OFR2 gives Nb₂WCo₄Ag (Pmmm, orthorhombic) (+3% strain along the [100] axis, no transverse cell relaxation) a density of states N(E) averaged over approximately EF ± 0.2 eV of 0.923 states/eV per atom.

v2-sregTM gives TaMo2S3Se3 (Cm) (+0.5% biaxial strain in the (001) plane) a density of states N(E) averaged over approximately EF ± 0.2 eV of 0.339 states/eV per atom.